{"formula": "BiTeI", "sg": "#156", "case": "neutral bismuth vacancy, 27-site supercell", "xc": "PBE+D3", "remark": "doubtful: the moment doesn't fit the electron count, so bands are partly filled on this k-mesh", "M_tot per cell [Bohr magnetons]": 1.193, "maximum atom-resolved spin moment [Bohr magnetons]": 0.322}
{"formula": "CoB", "sg": "#62", "case": "(001) facet, film thickness 3.9 Å", "xc": "GGA-PBE", "WF [eV]": 5.19}